{"compound": "Ta2VTe6 (tantalum vanadium telluride)", "space_group": "C2/m", "method": "r2SCAN+rVV10", "elastic constant (C44) [GPa]": 26.1, "elastic constant (C55) [GPa]": 18.5, "elastic constant (C66) [GPa]": 20.0, "elastic constant (C15) [GPa]": 4.7, "elastic constant (C25) [GPa]": 2.3, "elastic constant (C35) [GPa]": 9.3}
{"compound": "Sc5Si2Se2", "space_group": "Cmce", "method": "r²SCAN", "elastic constant (C44) [GPa]": 52.5, "elastic constant (C55) [GPa]": 51.4, "elastic constant (C66) [GPa]": 33.3}
{"compound": "La2Zn4Al3Sn intermetallic", "space_group": "P-4m2", "method": "r²SCAN", "elastic constant (C11) [GPa]": 120, "elastic constant (C12) [GPa]": 39.5, "elastic constant (C13) [GPa]": 57.2, "elastic constant (C33) [GPa]": 118, "elastic constant (C44) [GPa]": 41.3, "elastic constant (C66) [GPa]": 48.5}
{"compound": "VCrAs2 (vanadium chromium arsenide)", "space_group": "Pmc21", "method": "r²SCAN", "elastic constant (C44) [GPa]": 119, "elastic constant (C55) [GPa]": 112, "elastic constant (C66) [GPa]": 61.2}
{"compound": "CeOs4B4", "space_group": "P42/n", "method": "r²SCAN", "elastic constant (C11) [GPa]": 376, "elastic constant (C12) [GPa]": 209, "elastic constant (C13) [GPa]": 195, "elastic constant (C33) [GPa]": 516, "elastic constant (C44) [GPa]": 149, "elastic constant (C66) [GPa]": 167}
{"compound": "Sc3NiRh2Ga3 intermetallic", "space_group": "P-62m", "method": "r²SCAN", "elastic constant (C11) [GPa]": 161, "elastic constant (C12) [GPa]": 125, "elastic constant (C13) [GPa]": 114, "elastic constant (C33) [GPa]": 143, "elastic constant (C44) [GPa]": 65.9}
{"compound": "ScVNi2Sn2", "space_group": "Pmn21", "method": "r²SCAN", "elastic constant (C44) [GPa]": 65.9, "elastic constant (C55) [GPa]": 62.4, "elastic constant (C66) [GPa]": 73.7}
{"compound": "Au2PbP2 (gold lead phosphide)", "space_group": "Cmcm", "method": "r²SCAN", "elastic constant (C11) [GPa]": 128, "elastic constant (C12) [GPa]": 41.8, "elastic constant (C13) [GPa]": 42.8, "elastic constant (C22) [GPa]": 211, "elastic constant (C23) [GPa]": 70.5, "elastic constant (C33) [GPa]": 213}